First-principles data

At the r²SCAN level, MnCoGa [P3̄m1] shows a shear modulus of 65 GPa and a Young's modulus of 168 GPa.

At the r²SCAN level, MoSI [F4̄3m] shows a bulk modulus of 49 GPa.